First-principles data

Calculations on one Ne atom in TiSi2O6 with an amorphous structure (at one cell's bottleneck, in a ring of 3 Ti, 3 Si and 6 O atoms, centred 2.17 Å from the nearest atom of the undisturbed glass, closest contact Ne to O 2.45 Å, at the transition state) with r2SCAN+rVV10 (remark: a learned potential made the glass) yield a Bader charge of Ne of -0.04 e, a largest displacement of an atom of the glass of 0.32 Å and a strain energy of the glass of 0.18 eV. With r2SCAN+rVV10, we obtain for one Ne atom in ZnSnO3 with an amorphous structure (at one cell's lowest site, centred 2.29 Å from the nearest atom of the undisturbed glass, closest contact Ne to O 2.41 Å, at rest) (remark: a learned potential made the glass) a Bader charge of Ne of -0.05 e, a largest displacement of an atom of the glass of 0.20 Å and a strain energy of the glass of 0.12 eV.